Calculated properties

- Al₂SbAs (P4̄m2, no. 115), aluminum-site strontium, ordered alloy: DD-RSH-CAM (remark: this method missed its lab check on levels) zero-phonon transition energy for electron capture by the q = 0 defect 0.94 eV
- F-43m 3C-SiC with 1.56% Mg occupancy of the Si site (7.6×10²⁰ cm⁻³), neutral dopants in a periodic supercell, undoped r2SCAN lattice parameters, without SOC: TASK on r²SCAN geometries (remark: not checked against measurements; the valence band edge is ill-defined) ΔE on doping, lowest split VBM level (majority spin) -0.245 eV, majority-spin VB edge spectral weight in the lowest split component 24 %, energy shift on doping of the second-lowest component of the split valence band maximum in the majority-spin channel 0.070 eV, spectral weight of the second-lowest majority-spin level derived from the valence-band edge 75 %
- single Ti adatom on bare TiN(111), ending in Ti: transition-state theory on rev-vdW-DF2 (remark: the same calculation in r2SCAN+rVV10 missed its lab check on barriers; the search for paths was incomplete) rate constant k_hop(25 °C) per path, easiest direction 5.4e+10 s⁻¹, rate constant k_hop(100 °C) per path, easiest direction 1.2e+11 s⁻¹
- amorphous InGaZnO4 (cooled at 3 K/ps), Ga atom (bonded to 4 O at 1.82 to 1.88 Å) (the higher in coupling of 2 such), defect-free, quenched sample 6: r2SCAN (remark: such values missed their lab check; a learned potential made the glass) C_Q(⁷¹Ga) 22.0 MHz, quadrupole asymmetry parameter η 0.41
- zinc-blende ZnS(110), with one H2S for each top Zn, a third of them split into SH and H, reaction S-H* + SiH3(NiPr2) → S-SiH3* + HNiPr2 (first ligand exchange), 1.22 nm² cell: ωB97M-V//r²SCAN+rVV10 (remark: not checked against measurements; the reference surface relaxed to a lower form) binding energy before reaction (negative if bound) -0.55 eV, energy of reaction between isolated reactants and isolated products 0.50 eV, energy of reaction from isolated reactants to isolated products, at the best site identified -0.41 eV, energy of reaction from isolated reactants to adsorbed products, before any product desorbs -0.76 eV, E_des of the gaseous product 1.26 eV
- GaN, iron interstitial, q = +2, spin state 2S = 4: r2SCAN on-site IFC of Fe (softest axis) 10.1 eV/Å², on-site force constant of Fe along the intermediate principal axis 18.5 eV/Å², largest eigenvalue of the on-site force-constant matrix of Fe 18.5 eV/Å²
- alpha-quartz SiO2 (P3221), C on Si's site next to interstitial Na, charge 0, spin 1/2, about C1 symmetry, nucleus: Si with 4 O at 1.60 to 1.65 Å, 2.65 Å from the atom with the most spin: DD-PBE0 on HSE06 geometries (remark: the isotropic part lacks core polarization) isotropic ²⁹Si hyperfine parameter A_iso -16.6 MHz, ²⁹Si dipolar hyperfine coupling T (A∥ = a_iso + 2T) -1.94 MHz
- bare molybdenum (110) substrate, band of the Mo-B stretch of B bonded to two Cl and three Mo (mixed with the B-Cl stretch of Cl bonded to B and two Mo; one mode per cell) at the reacting site after the step BCl3 → BCl2* + Cl*, cell area 1.1 nm²: r²SCAN+rVV10 (remark: the product may have lower forms) mean internuclear distance r of the bonds taking part in the stretch 2.414 angstrom, k∥ (Cartesian, interatomic, along the bond) 2.7 eV/Å², contribution of the assigned motion to the band 47 %
- reaction Rh(hfac)(CO)2* → Rh(CO)2* + hfac* on Rh(211) precovered with 1.1 hfac per nm², 1.78 nm² cell, hfac: hexafluoroacetylacetonate: harmonic transition-state theory on r²SCAN+rVV10//rev-vdW-DF2 (remark: the same calculation in rev-vdW-DF2 missed its lab check on clean surfaces' barriers; DFT didn't follow the whole path; the slab's lower magnetic state isn't used; may be too fast, as any rise to the separated fragments isn't counted) log₁₀ of the forward rate constant kf (s⁻¹) at 200 °C -5.5, log₁₀ of the forward rate constant kf (s⁻¹) at 300 °C -2.1, log₁₀ of the forward rate constant kf (s⁻¹) at 400 °C 0.3, log10(reaction probability per collision from the gas) at 300 °C, site blocking by the layer ignored 0.0
- Nb2N (P-31m), Na migration by the interstitial mechanism: r2SCAN (remark: not checked against measurements) migration barrier within the (001) plane 0.51 eV, 3D migration barrier 0.99 eV, solution energy at the highest saddle point, relative to bulk Na 8.16 eV
- fully passivated Si(100)-2×1 with one NH₂ on each dimer atom along one side of the row and one H on each along the other, band of the scissor of NH2 bonded to Hf and Si (one mode per cell) at the reacting site after the step N-H* + Hf(NEtMe)4 → N-Hf(NEtMe)3* + HNEtMe, cell area 1.2 nm²: r²SCAN+rVV10 (remark: the product may have lower forms) harmonic frequency ω 1566 cm^-1, harmonic wavenumber after deuteration (H → D) 1148 cm^-1
- amorphous gallium zinc oxide with an atomic Ga:Zn ratio of 1:2, O atom (bonded to 2 Ga and 2 Zn; 2.52 Å from the defect) at an O vacancy with one H 3.9 Å away (charge -1; as H on metal; the missing O was bonded to 1 Ga and 3 Zn; the metals nearest to the vacant site are Zn at 1.5 Å, Zn at 1.6 Å, Zn at 1.8 Å, Zn at 2.0 Å and Zn at 3.3 Å): HSE06 on r²SCAN geometries (remark: such values missed their lab check; a learned potential made the glass; metals trap two of the electrons, and in HSE06 such forms are almost never as stable as charge +1) ¹⁷O quadrupolar coupling constant C_Q -2.94 MHz
- gaseous TiCl3(OiPr), name: trichloro(isopropoxo)titanium: G0W0@ωB97X-D3(BJ)//ωB97X-D3(BJ) (remark: not checked against measurements) vertical ionization energy from occupied level 19 (counted from the HOMO, degenerate levels as one) 25.2 eV, vertical ionization energy from occupied level 20 (counted from the HOMO, degenerate levels as one) 31.2 eV
- amorphous In-Ga oxide (In:Ga = 1:2), O atom (bonded to 3 Ga at 1.84 to 1.91 Å), defect-free, quenched sample 5: r2SCAN (remark: such values missed their lab check; a learned potential made the glass) ¹⁷O quadrupolar coupling constant C_Q 6.19 MHz, quadrupole asymmetry parameter η 0.27
- bare monoclinic HfO2(-111), C atom (bonded to 3 H and Pt; one of 2 alike) of intact adsorbed Pt(MeCp)Me3, coverage 0.76 per nm²: HSE06 ΔSCF on r²SCAN+rVV10 geometries (remark: its lab check passed, but had no case like this) EB(C 1s) (adsorbate-free surface E_vac = 0, calibrated to one experimental line) 289.32 eV
- SiO2 on Si(001) (model 2), Si dangling bond (backed by three Si, a centre of the Pb family) near the interface, 1.2 Å into the Si from interface 2, total charge 0, reaction: Si-H + NH3 → Si-NH2 + H2: HISS + transition-state theory with a kT/h prefactor (remark: one path at one site in one model; the bonds that change differ from those named; the products have a lower arrangement; not checked against measurements) log10 of the ZPE-corrected reverse rate constant in s⁻¹ at 125 °C 3.6, log10 of the ZPE-corrected reverse rate constant in s⁻¹ at 400 °C 7.7
- ferroelectric LiNbO₃, niobium-site platinum: DD-RSH-CAM (remark: this charge state isn't settled) dNN(Pt–O) at q = +4 1.94 angstrom, off-center distance of the Pt dopant, charge state +4 0.20 angstrom, dNN(Pt–O) at q = +3 1.93 angstrom, off-center distance of the Pt dopant, charge state +3 0.24 angstrom, dNN(Pt–O) at q = +2 1.94 angstrom, off-center distance of the Pt dopant, charge state +2 0.27 angstrom
- reaction Al(EtCp)I2* → AlI2* + (EtCp)* on Al-terminated Ni2Al3(10-11): harmonic transition-state theory on RPBE//rev-vdW-DF2 (remark: an adsorbate's ring lies on the surface, and has nearly left its metal) log₁₀ of the forward rate constant kf (s⁻¹) at 200 °C 5.6, log₁₀ of the forward rate constant kf (s⁻¹) at 300 °C 6.8, log₁₀ of the forward rate constant kf (s⁻¹) at 400 °C 7.6
- amorphous In-Ga-Zn oxide (In:Ga:Zn = 5:1:3), O atom (neighbours Zn at 1.97 Å (which has 5 O), In at 2.12 Å (5 O), In at 2.14 Å (5 O), Zn at 2.27 Å (5 O)), defect-free, quenched sample 6, 1 eV broadening, energy scale calibrated to ZnO's measured peak: r²SCAN with half a core hole (remark: not checked against measurements; a learned potential made the glass) absolute height of the 1st of 3 peaks in the oxygen K-edge absorption spectrum 0.90 Mb, O K-edge absorption cross section at the 2nd of 3 peaks 0.71 Mb, photoabsorption cross-section σ at the 3rd of 3 O K-edge peaks 0.95 Mb
- α-In₂Se₃-type monolayer AlGaTe₃ (Te-Al-Te-Ga-Te, bottom to top), opposite-polarity state, independently optimized lattice, zero at the polar form with the fourfold cation beneath: r2SCAN (remark: not checked against measurements; the gap closes away from the polar form, so it's sensitive to the k-mesh; the polar form is unstable) energy relative to the polar form -363.59 meV per 5-atom cell
- parallel-plate capacitor of wurtzite-type Al₀.₆₇Sc₀.₃₃N(0001) with both Mo(110) plates grounded, 8 cation planes thick, ordered alloy with zigzag chains of the rarer cation, bcc Mo strained to fit the film, abrupt single-domain model, with 1/3 N removed and 1/3 O added for each outermost cation at its top interface, polarized away from the top interface, at the interface that the polarization points away from: r²SCAN+rVV10 (remark: not checked against measurements) area-normalised count of contacts from film nitrogen to electrode molybdenum 12.1 per nm², smallest interatomic separation between film-side N and electrode-side Mo 2.13 angstrom, ⟨d⟩ of N(film)–Mo(electrode) contacts 2.32 angstrom, area-normalised count of contacts from film oxygen to electrode molybdenum 1.2 per nm², smallest interatomic separation between film-side O and electrode-side Mo 2.27 angstrom, ⟨d⟩ of O(film)–Mo(electrode) contacts 2.27 angstrom
- an extra Cl atom in amorphous Ti37Al27C36, mean over cells, without zero-point energy: r2SCAN (remark: not checked against measurements; a site's energy may be too low, if the glass itself settled; a most stable site has a host atom moved to another place, and a lower one may have been missed; the glass itself settled at a site, which makes this unsure; for H in metallic glasses such barriers are mostly above the measured ones; a learned potential made the glass) activation energy for diffusion 2.69 eV
- adsorbate-free RuAl(110), ordered monolayer of the thiol C11H22S (R-SH → RS* + ½ H2, R = undec-10-enyl), packing density 5.32 molecules/nm², 2 per supercell: r²SCAN+rVV10 on rev-vdW-DF2 geometries (remark: this kind of calculation missed its lab check; r2SCAN+rVV10's magnetism here may be an artefact; such changes were mostly too negative) work-function modification Δϕ due to the coating -1.08 eV
- Se-substitutional I in freestanding ML InSe: r²SCAN+rVV10 (remark: such values missed their lab check) charge-state transition level (+/−) referenced to the VBM 1.71 eV, charge-state transition level (+/−) under the CBM 0.37 eV, ε(+1/-1) − E_vac -4.56 eV